Computed values

r2SCAN+U predicts that Ra2La2Mn4O11 (space group Cmmm) has a principal EFG component Vzz at the Ra site of 15.9 ×10²¹ V/m², a Ra-site field-gradient asymmetry parameter of 0.99, a principal EFG component Vzz at the La site of 4.99 ×10²¹ V/m², a La-site field-gradient asymmetry parameter of 0.42, a La quadrupolar coupling magnitude of 24.9 MHz and a highest La NQR frequency of 5.24 MHz. r²SCAN predicts that LiEuCo4P4 (space group P4/mmm) has a principal EFG component Vzz at the Li site of -0.06 ×10²¹ V/m², a Li-site field-gradient asymmetry parameter of 0.00, a Li quadrupolar coupling magnitude of 0.059 MHz, a highest Li NQR frequency of 0.029 MHz, a principal EFG component Vzz at the Eu site of -4.00 ×10²¹ V/m² and a Eu-site field-gradient asymmetry parameter of 0.00. r²SCAN gives Ti3VPt12 (space group P4/mmm) a principal EFG component Vzz at the V site of 1.55 ×10²¹ V/m², a V-site field-gradient asymmetry parameter of 0.00, a V quadrupolar coupling magnitude of 1.94 MHz and a highest V NQR frequency of 0.417 MHz. r2SCAN+U predicts that Ag3FeO4 (space group I-42m) has a principal EFG component Vzz at the Fe site of 1.57 ×10²¹ V/m², a Fe-site field-gradient asymmetry parameter of 0.00, a principal EFG component Vzz at the O site of 1.98 ×10²¹ V/m², an O-site field-gradient asymmetry parameter of 0.53, an O quadrupolar coupling magnitude of 1.22 MHz and a highest O NQR frequency of 0.349 MHz. r2SCAN+rVV10 gives C11H13NO (space group P21) a principal EFG component Vzz at the O site of -13.6 ×10²¹ V/m², an O-site field-gradient asymmetry parameter of 0.41, an O quadrupolar coupling magnitude of 8.44 MHz, a highest O NQR frequency of 2.45 MHz, a principal EFG component Vzz at the N site of -8.16 ×10²¹ V/m² and a N-site field-gradient asymmetry parameter of 0.17. r2SCAN+U predicts that NaCa3MgFeSi4O14 (space group P1) has a principal EFG component Vzz at the Na site of -1.05 ×10²¹ V/m², a Na-site field-gradient asymmetry parameter of 0.17, a Na quadrupolar coupling magnitude of 2.65 MHz, a highest Na NQR frequency of 1.33 MHz, a principal EFG component Vzz at the Mg site of -0.76 ×10²¹ V/m² and a Mg-site field-gradient asymmetry parameter of 0.88. r2SCAN+U gives CrPaAsO6 (space group P-31c) a principal EFG component Vzz at the Cr site of 0.31 ×10²¹ V/m², a Cr-site field-gradient asymmetry parameter of 0.00, a Cr quadrupolar coupling magnitude of 1.14 MHz, a highest Cr NQR frequency of 0.570 MHz, a principal EFG component Vzz at the As site of -0.39 ×10²¹ V/m² and an As-site field-gradient asymmetry parameter of 0.00. r²SCAN gives Rb2B2P2O9 (space group P-1) a principal EFG component Vzz at the Rb site of 4.96 ×10²¹ V/m², a Rb-site field-gradient asymmetry parameter of 0.27, a Rb quadrupolar coupling magnitude of 16.0 MHz, a highest Rb NQR frequency of 8.10 MHz, a principal EFG component Vzz at the B site of -0.66 ×10²¹ V/m² and a B-site field-gradient asymmetry parameter of 0.19. r²SCAN predicts that Hf2Mn7 (space group C2/m) has a principal EFG component Vzz at the Hf site of 5.05 ×10²¹ V/m², a Hf-site field-gradient asymmetry parameter of 0.91, a Hf quadrupolar coupling magnitude of 411 MHz and a highest Hf NQR frequency of 80.4 MHz. r²SCAN gives Sr2Pt4GeAs3 (space group P-4m2) a principal EFG component Vzz at the Sr site of -0.74 ×10²¹ V/m², a Sr-site field-gradient asymmetry parameter of 0.81, a Sr quadrupolar coupling magnitude of 5.43 MHz, a highest Sr NQR frequency of 0.855 MHz, a principal EFG component Vzz at the Ge site of -8.80 ×10²¹ V/m² and a Ge-site field-gradient asymmetry parameter of 0.00. r2SCAN+U predicts that green phase BaYb2CuO5 has a principal EFG component Vzz at the Ba site of 10.7 ×10²¹ V/m², a Ba-site field-gradient asymmetry parameter of 0.08, a Ba quadrupolar coupling magnitude of 61.1 MHz, a highest Ba NQR frequency of 30.6 MHz, a principal EFG component Vzz at the Cu site of -13.1 ×10²¹ V/m² and a Cu-site field-gradient asymmetry parameter of 0.03. r²SCAN gives Ta5Mo2 (space group C2/m) a principal EFG component Vzz at the Mo site of -1.41 ×10²¹ V/m², a Mo-site field-gradient asymmetry parameter of 0.99, a Mo quadrupolar coupling magnitude of 0.752 MHz and a highest Mo NQR frequency of 0.199 MHz. r2SCAN+rVV10 predicts that CaAcAgTe3 (space group P21/m) has a principal EFG component Vzz at the Ag site of 1.51 ×10²¹ V/m², an Ag-site field-gradient asymmetry parameter of 0.31, a principal EFG component Vzz at the Ca site of -0.59 ×10²¹ V/m², a Ca-site field-gradient asymmetry parameter of 0.09, a Ca quadrupolar coupling magnitude of 0.586 MHz and a highest Ca NQR frequency of 0.126 MHz. r2SCAN+U gives Li2Cr(PO4)2 (space group Cc) a principal EFG component Vzz at the Cr site of -6.62 ×10²¹ V/m², a Cr-site field-gradient asymmetry parameter of 0.77, a Cr quadrupolar coupling magnitude of 24.0 MHz and a highest Cr NQR frequency of 13.1 MHz. r2SCAN+rVV10 gives C11H14BCoF4 (space group Cc) a principal EFG component Vzz at the Co site of 13.4 ×10²¹ V/m², a Co-site field-gradient asymmetry parameter of 0.55, a Co quadrupolar coupling magnitude of 136 MHz, a highest Co NQR frequency of 28.2 MHz, a principal EFG component Vzz at the B site of -0.084 ×10²¹ V/m² and a B-site field-gradient asymmetry parameter of 0.86. r2SCAN+rVV10 gives Ba2GeBr6 (space group P21/c) a principal EFG component Vzz at the Ba site of -3.72 ×10²¹ V/m², a Ba-site field-gradient asymmetry parameter of 0.83, a Ba quadrupolar coupling magnitude of 21.2 MHz, a highest Ba NQR frequency of 11.8 MHz, a principal EFG component Vzz at the Ge site of 2.34 ×10²¹ V/m² and a Ge-site field-gradient asymmetry parameter of 0.99. r²SCAN predicts that CaPd2In (space group P63/mmc) has a principal EFG component Vzz at the Ca site of -2.27 ×10²¹ V/m², a Ca-site field-gradient asymmetry parameter of 0.00, a Ca quadrupolar coupling magnitude of 2.24 MHz, a highest Ca NQR frequency of 0.480 MHz, a principal EFG component Vzz at the Pd site of 0.91 ×10²¹ V/m² and a Pd-site field-gradient asymmetry parameter of 0.00. r2SCAN+rVV10 predicts that Sr2Au2BiSb (space group P-6m2) has a principal EFG component Vzz at the Sr site of 0.42 ×10²¹ V/m², a Sr-site field-gradient asymmetry parameter of 0.00, a Sr quadrupolar coupling magnitude of 3.08 MHz, a highest Sr NQR frequency of 0.513 MHz, a principal EFG component Vzz at the Bi site of -50.7 ×10²¹ V/m² and a Bi-site field-gradient asymmetry parameter of 0.00. r²SCAN predicts that ordered RhSn0.5Si0.5 (space group Pmmn) has a principal EFG component Vzz at the Rh site of 6.28 ×10²¹ V/m², a Rh-site field-gradient asymmetry parameter of 0.87, a principal EFG component Vzz at the Sn site of -10.9 ×10²¹ V/m², a Sn-site field-gradient asymmetry parameter of 0.82, a principal EFG component Vzz at the Si site of 2.40 ×10²¹ V/m² and a Si-site field-gradient asymmetry parameter of 0.33. r2SCAN+rVV10 predicts that Fr2NaBiBr6 (space group Fm-3m) has a principal EFG component Vzz at the Fr site of 0.00 ×10²¹ V/m², a principal EFG component Vzz at the Na site of 0.00 ×10²¹ V/m², a principal EFG component Vzz at the Bi site of 0.00 ×10²¹ V/m², a principal EFG component Vzz at the Br site of 21.2 ×10²¹ V/m², a Br-site field-gradient asymmetry parameter of 0.00 and a Br quadrupolar coupling magnitude of 158 MHz. r²SCAN gives α-LiSiON a principal EFG component Vzz at the Li site of 0.161 ×10²¹ V/m², a Li-site field-gradient asymmetry parameter of 0.36, a Li quadrupolar coupling magnitude of 0.155 MHz, a highest Li NQR frequency of 0.079 MHz, a principal EFG component Vzz at the Si site of -2.66 ×10²¹ V/m² and a Si-site field-gradient asymmetry parameter of 0.19. r²SCAN gives YMg3Cu (space group I4mm) a principal EFG component Vzz at the Y site of 6.26 ×10²¹ V/m², an Y-site field-gradient asymmetry parameter of 0.00, a principal EFG component Vzz at the Cu site of -1.33 ×10²¹ V/m², a Cu-site field-gradient asymmetry parameter of 0.00, a Cu quadrupolar coupling magnitude of 7.08 MHz and a highest Cu NQR frequency of 3.54 MHz. r²SCAN gives NbVCAs (space group P-3m1) a principal EFG component Vzz at the Nb site of 1.74 ×10²¹ V/m², a Nb-site field-gradient asymmetry parameter of 0.00, a Nb quadrupolar coupling magnitude of 13.4 MHz, a highest Nb NQR frequency of 2.24 MHz, a principal EFG component Vzz at the V site of 1.43 ×10²¹ V/m² and a V-site field-gradient asymmetry parameter of 0.00. r²SCAN gives LuNiSi2 (space group Cmcm) a principal EFG component Vzz at the Lu site of 10.5 ×10²¹ V/m², a Lu-site field-gradient asymmetry parameter of 0.17, a Lu quadrupolar coupling magnitude of 888 MHz, a highest Lu NQR frequency of 190 MHz, a principal EFG component Vzz at the Ni site of 0.29 ×10²¹ V/m² and a Ni-site field-gradient asymmetry parameter of 0.47.